## SrMoO4 [C2/c], Zr substituting for Mo, 1 in 4
PBEsol results
remark: doubtful: it relaxed to a cell whose proportions differ from the given one's by over 8%
net spin moment of the cell: 2 μB
largest spin moment on one atom: 0.323 μB

## 3C-aluminium nitride, Pd on the Al site, on 1 of 27 sublattice sites
PBEsol results
net spin moment of the cell: 3 μB
largest spin moment on one atom: 1.162 μB